[DFT-LDA] Mg₆HgS₆Se [R3m, rhombohedral] (remark: doubtful: it includes the strain energy of another functional's geometry): ΔE_f = -1.3 eV/atom